First-principles data

GW (G0W0 from r²SCAN) gives MgGa2SiAs4 (C2, #5) a theoretical band gap of 1.44 eV. GW (G0W0 from r²SCAN) predicts that Na2LaSbTe3S (Pm, #6) has a theoretical band gap of 1.88 eV.